Computed values

[PBEsol] Sc2MoGa5(100) surface (I4mm, tetragonal), 12.3 Å thick film: γ_surf = 1.47 J m⁻²
[r²SCAN] SrAuP(100) surface (I4_1md, tetragonal), 8.5 Å thick film: γ_surf = 0.94 J m⁻²
[BEEF-vdW] CrSnO4 (I-4m2), (100) surface, 5.7 Å film (remark: doubtful: it includes the strain energy of another functional's geometry): γ_surf = 0.74 J m⁻²
[r²SCAN] Ba2CaS3(100) surface (Immm, orthorhombic), 8.6 Å thick film: γ_surf = 0.76 J m⁻²
[MEAM (force field)] TiCo(100) surface (Pnma, orthorhombic), 10.4 Å thick film: γ_surf = 2.69 J m⁻²
[PET-OMat-S (machine-learned potential)] La3RuIn(10-10) surface (P6_3/mmc, hexagonal), 19.5 Å thick film: γ_surf = 0.42 J m⁻²
[r2SCAN+SOC] Sc5As4S(100) surface (I4/m, tetragonal), 8.5 Å thick film (remark: doubtful: it includes the strain energy of another functional's geometry): γ_surf = 1.03 J m⁻²
[SevenNet-0 (machine-learned potential)] Mn2Rh3Sb(10-10) surface (P-3m1, trigonal), 7.5 Å thick film: γ_surf = 1.65 J m⁻²
[MACE-MPA-0 (machine-learned potential)] Hf2MoSi2 (P4/mbm), (100) surface, 13.2 Å film: γ_surf = 2.55 J m⁻²
[r²SCAN] NpCl4(110) surface (I4_1/amd, tetragonal), 11.6 Å thick film (remark: doubtful: the cell isn't fully relaxed): γ_surf = 0.25 J m⁻²
[r²SCAN] CaMg3Cu3(0001) surface (P6_3/m, hexagonal), 10.6 Å thick film: γ_surf = 0.91 J m⁻²
[SevenNet-0 (machine-learned potential)] Nb6FeAs2(10-10) surface (P-62m, hexagonal), 6.1 Å thick film: γ_surf = 1.55 J m⁻²
[MS-PBEl] MgAg8In2(100) surface (C2/m, monoclinic), 13.9 Å thick film (remark: doubtful: it includes the strain energy of another functional's geometry): γ_surf = 0.81 J m⁻²
[HSE06] NiAgZn4 (C2/m), (100) surface, 17.2 Å film (remark: doubtful: it includes the strain energy of another functional's geometry): γ_surf = 0.89 J m⁻²
[HSE06] antipolar orthorhombic ZrO2(010) surface, 15.1 Å thick film: γ_surf = 1.76 J m⁻² [experiment: ZrO2 (monoclinic, P21/c): mean surface energy 1.9 J/m² (surface enthalpy, derived from experimental data)]
[HSE06] Hf2TiMoSi2(010) surface (P2_1/m, monoclinic), 10.5 Å thick film (remark: doubtful: it includes the strain energy of another functional's geometry): γ_surf = 2.61 J m⁻²
[BEEF-vdW] V5Al(100) surface (Cmmm, orthorhombic), 4.3 Å thick film (remark: doubtful: it includes the strain energy of another functional's geometry): γ_surf = 2.43 J m⁻²
[LDA] ordered Mg0.5Hg0.5S(11-20) surface (R-3m, rhombohedral), 7.9 Å thick film (remark: doubtful: it includes the strain energy of another functional's geometry): γ_surf = 0.45 J m⁻²
[PBEsol] Ti4Al (Imma), (100) surface, 8.8 Å film: γ_surf = 2.06 J m⁻²
[SevenNet-l3i5 (machine-learned potential)] Pt2Ni (I41/amd), (001) surface, 11.4 Å film: γ_surf = 2.13 J m⁻²
[HSE06] rock-salt ScAs (Fm-3m), (001) surface, 10.8 Å film (remark: doubtful: it includes the strain energy of another functional's geometry): γ_surf = 0.71 J m⁻²
[PBEsol+D3(BJ)] CdZn2S2Te(11-20) surface (P3m1, trigonal), 10.2 Å thick film (remark: doubtful: it includes the strain energy of another functional's geometry): γ_surf = 0.54 J m⁻²
[HISS] Co8Au (I4/mmm), (001) surface, 5.3 Å film (remark: doubtful: it includes the strain energy of another functional's geometry): γ_surf = 1.31 J m⁻²
[MACE-MPA-0 (machine-learned potential)] SrMg2Au4Al(10-10) surface (R-3m, rhombohedral), 5.2 Å thick film: γ_surf = 0.66 J m⁻²